First-principles data

We ran vdW-DF-cx on Bi substituting for Mg (site 2 of 3) in Mg5ZnO6 in Cmmm (1 in 10) (remark: doubtful: it includes the strain energy of another functional's geometry) and found that its substitution energy is 7.91 eV.

When K4AgAuBi2 in C2/m is calculated with MACE-MPA-0 (machine-learned potential), the bulk modulus is 18 GPa.